Computed values

Calculations on the reaction [C2H3O2]* + Mo(NtBu)2(NMe2)2 → NMe2* + [C2H3O2]Mo(NtBu)2(NMe2) (Mo(NtBu)2(NMe2)2 = bis(tert-butylimido)bis(dimethylamido)molybdenum) at a full inhibitor layer of acetic acid (bound by AcOH + NH2* → C2H3O2* + NH3; 4.3 per nm²) on a-Si3N4 with 4.3 NH2/nm² and 4.3 NH/nm² (lateral cell area 1.16 nm², under 10 Pa of gas) with transition-state theory on optB88-vdW//r2SCAN+rVV10 (remark: not checked against measurements; an unconfirmed saddle; crowded by its periodic images; its edge-sharing tetrahedra may be unusually reactive; one patch of a glass that a learned potential made; other bonds change too; the slab has a lower form; with estimated vibrations) yield a log10 of the net rate per site in s⁻¹, ignoring competing reactions (150 °C) of -18.8, a log10 of the net rate per site in s⁻¹, ignoring competing reactions (250 °C) of -16.2 and a log10 of the net rate per site in s⁻¹, ignoring competing reactions (350 °C) of -14.4.